Computed values

Within r²SCAN, a Zn atom (neighbours O at 1.91, 1.91, 1.99 and 2.13 Å; H at 1.87 Å; nearest metal Zn at 2.98 Å; 1.87 Å from the defect) at interstitial H (charge 0; as H on metal; nearest metals Zn at 1.7 Å, Zn at 1.8 Å, Zn at 1.9 Å, Zn at 2.8 Å and Zn at 3.5 Å) in amorphous Ga-Zn mixed oxide with a molar Ga-to-Zn ratio of 1:2 (remark: a learned potential made the glass; the structure isn't a minimum in HSE06; the isotropic part lacks core polarization; this form is never the stable one in HSE06) is found to have a zinc-67 isotropic hyperfine constant of -18.6 MHz, a principal ⁶⁷Zn hyperfine coupling constant of smallest magnitude of -8.7 MHz, a principal value of A(⁶⁷Zn) with the second-largest magnitude of -19.0 MHz and a ⁶⁷Zn hyperfine tensor eigenvalue of greatest magnitude of -28.2 MHz.